Calculated properties

Task: estimate the PBE+D3(BJ) result for a nanosheet of HfSnS2Se2 (Pm, no. 6) (1 layer).
Answer: mean nearest-neighbour (NN) spacing 2.581 Å, distance between the outermost atomic planes 3.106 Å, unit-cell parameter a 3.682 Å and unit-cell parameter b 6.528 Å

Task: estimate the r2SCAN meta-GGA result for the (010) surface of In4P3As (Cm) (6.3 Å film).
Answer: mean nearest-neighbour (NN) spacing 2.540 Å, height difference between the highest and lowest nuclei in the film 4.791 Å and minimum nearest-neighbour distance 2.496 Å